compound & symmetry & system & functional & spread of the adsorption energy of H over BEEF-vdW's ensemble [eV] & spread of the adsorption energy of OH over BEEF-vdW's ensemble [eV] & spread of the adsorption energy of H less that of OH over BEEF-vdW's ensemble [eV] \\
\hline
monoclinic Nb3Pd2Pt6Au (001) surface & #12 & slab: large & the study of adsorption in BEEF-vdW (on RPBE's structures) & 0.09 & 0.15 & 0.17 \\